Within rev-vdW-DF2, Al(CH3)3 adsorbed on the Al/Ni-terminated (110) surface of NiAl precovered with 1.2 dmap per nm² (1.64 nm² cell, dmap: 1-dimethylamino-2-propoxide) (remark: this method missed its lab check on clean surfaces; the layer rearranges into a lower form than its reference; the search may have missed a lower arrangement of the layer; the clean surface's cell may differ in width; it binds differently on the clean surface) is found to have a weakening of adsorption relative to the clean surface (positive if weaker) of -0.12 eV.
Within HSE06 on r2SCAN geometries, an O atom (bonded to 3 In and 1 Ga; 3.73 Å from the defect) at interstitial H (charge -1; as a hydroxyl; nearest metals Ga at 2.4 Å, Zn at 2.4 Å, In at 2.5 Å, In at 2.8 Å and Ga at 3.3 Å) in non-crystalline InGaZnO4 formed by cooling at 3 kelvin per picosecond (remark: such values missed their lab check; a learned potential made the glass; it may ionize in a larger cell; metals trap two of the electrons, and in HSE06 such forms are almost never as stable as charge +1; includes a lasting rearrangement of the glass) is found to have a C_Q(¹⁷O) of -2.19 MHz.